rVV10 run on TaNbMoS5Se (P1, triclinic) finished: density of states within about 0.4 eV of the Fermi energy = 0.634 states/eV per atom, isotropic shear modulus μ (Hill approximation) = 29.77 GPa, modulus of elasticity (Hill average) = 75.15 GPa, maximum phonon frequency at Γ (simulation cell) = 370.0 1/cm, alloy formation enthalpy from the Cm parent compounds Ta2MoS5Se and Nb2MoS5Se = -0.385 meV/atom, ν_VRH = 0.262